First-principles data

Na2LiY3S6 [C2/m]; PBEsol; average bond length from Na to its 6 closest atoms: 2.844 angstrom; average bond length from Li to its 6 closest atoms: 2.804 angstrom